Computed values

compound; space group; system; theory; remark; principal ²⁷Al hyperfine coupling of smallest magnitude [MHz]; ²⁷Al principal hyperfine constant A_ii (middle in magnitude) [MHz]; largest-magnitude principal component of A(²⁷Al) [MHz]
aluminum nitride; -; sulfur–boron defect pair (SN–BAl), charge 0, spin 1/2, about Cs symmetry, nucleus: Al with 4 N at 1.87 to 1.93 Å, 3.09 Å from the atom with the most spin, mean of 2 alike; HSE06 hybrid DFT; "this charge is never the stable one; the isotropic part lacks core polarization"; 14.8; 15.3; 18.8
cubic yttria; -; substitutional aluminum impurity at the yttrium site (AlY), charge +1, spin 1/2, on the Y site with 6 O at a mean 2.28 Å, about C1 symmetry, nucleus: Al with 4 O at 1.82 to 1.88 Å, part of the defect, 2.89 Å from the atom with the most spin; HSE06 hybrid DFT; the isotropic part lacks core polarization; -4.06; -5.07; -5.37
alpha-aluminum oxide; R-3c; interstitial tungsten atom (W_{i}), charge +2, spin 1, about S6 symmetry, nucleus: Al with 6 O at 1.78 to 2.18 Å, 2.31 Å from the atom with the most spin, mean of 2 alike; HSE06 hybrid DFT; the isotropic part lacks core polarization; -21.2; -22.5; -22.5
gallium(III) nitride; -; manganese–aluminum defect pair (MnGa–AlGa), charge 0, spin 2, about Cs symmetry, nucleus: Al with 4 N at 1.87 to 1.90 Å, part of the defect, 3.2 Å from the atom with the most spin; HSE06 hybrid DFT; the isotropic part lacks core polarization; 2.03; 2.46; 3.99